{"compound": "Ir3Au", "space_group": "R-3m", "method": "HSE", "remark": "without LO-TO splitting", "highest zone-center phonon frequency [cm-1]": 206}
{"compound": "InV2", "space_group": "I4/mmm, no. 139", "system": "-3% biaxial strain in the (001) plane", "method": "r²SCAN", "strain normal to the (001) plane [%]": 2.821}